DFT results

orthorhombic ZrPtGa2 intermetallic (space group #62); r²SCAN; lattice constant a 6.623 Å; length of lattice vector b 4.082 Å; lattice constant c 9.904 Å; density ρ 10.56 g/cm³; mean NN distance 2.621 Å; minimum nearest-neighbour distance 2.538 Å